Ga5Ti3 (space group Pmmm) was studied in LDA+SOC, where its density of states within about 0.2 eV of the Fermi energy equals 0.533 states/eV per atom.
Within DFT (r2SCAN), CdMg2O4Zn (space group Cm) ((001) in-plane biaxial strain of +1%) is found to have a calculated energy gap of 1.89 eV.
Within r2SCAN+rVV10, MoSe2TaTe2 (space group P3m1) ((0001) in-plane biaxial strain of +0.8%) is found to have an out-of-plane strain normal to (0001) of -0.317 %.
Within PET-OMAD-S (machine-learned potential), NSc2Zr (space group Immm) is found to have a volume of 17.6 Å³/atom.
Within DFT (PBEsol), CGe2LaW2 (space group P4/mmm) is found to have a calculated energy gap of 0.00 eV.
Br2HY (space group P63/mmc) ((0001) in-plane biaxial strain of -1.2%) was studied in DFT (LDA), where its total energy per atom referenced to zero strain equals 2.560 meV per atom and its direction-averaged in-plane stress σ_ip (positive for tension) equals -1.661 GPa.
AsGaNa (space group C2/m) ((001) in-plane biaxial strain of -1%) was studied in PET-OMat-S (machine-learned potential) (remark: without LO-TO splitting), where its top zone-centre optical mode equals 244 1/cm.
Within DFT (PBEsol), ZrVB4 (space group Immm) is found to have an electron-phonon resistivity at 300 K of 10.6 μΩ·cm.
CoMoTa2 (space group P4/mmm) was studied in PET-OMat-S (machine-learned potential), where its volume equals 15.7 Å³/atom.
Mg2SnTe4Tl2 (space group C2/m) was studied in DFT (PBEsol), where its electron effective mass m* equals 0.16 m_e.
Within HSEsol, AlGa4InSb6 (space group P3m1) (-3% uniaxial strain parallel to [11-20]) is found to have a calculated energy gap of 0.26 eV.
Within PET-OMAD-S (machine-learned potential), MgMo2O4 (space group Fd-3m) (under 12 GPa pressure) (remark: without LO-TO splitting) is found to have a top zone-centre optical mode of 804 1/cm.
CGaLuO (space group R-3m) was studied in hybrid DFT (HSE06), where its volume equals 13.1 Å³/atom.
Within hybrid DFT (HSE06), CuInPd2 (space group Fm-3m) is found to have a lowest q = 0 optical phonon frequency ν_opt (minus sign if imaginary) of 126.0 1/cm.
HgPbSe2 (space group P3m1) was studied in DFT (PBEsol) (remark: doubtful: the gap is so narrow that the bands may be inverted), where its electron effective mass m* equals 0.09 m_e.
Cd3Hg3Se2Te4 (space group Cm) (+2.4% [010] uniaxial strain, lateral dimensions fixed) was studied in DFT (PBEsol), where its lowest q = 0 optical phonon frequency ν_opt (minus sign if imaginary) equals 21.22 1/cm.